DFT results

NbTi5C4 (#12); r2SCAN; plasma frequency: 2.45 eV; rms electron group velocity at E_F: 2.26 ×10⁵ m/s; ρ_0λ product: 21.9 ×10⁻¹⁶ Ω m²; minimum plasma frequency: 1.93 eV; maximum plasma frequency: 2.92 eV; ρλ product along the best axis: 15.2 ×10⁻¹⁶ Ω m²
Y2MnCoGe2C (Cm); r2SCAN; magnetic moment per atom: 0.00 μ_B/atom